With r2SCAN, we obtain for a rhenium atom occupying a hafnium lattice site in monoclinic hafnium oxide (P21/c) (net spin 3 μB at charge 0 and 2 μB at charge -1) (remark: the host also self-traps holes; such energies were too low in their lab check) a vertical luminescence energy for valence-band hole capture, initial defect charge -1 of 3.15 eV.